H8TiN2F6 in P-3m1, under an applied pressure of 2 GPa / DD-r2SCANH / theoretical band gap: 10.2 eV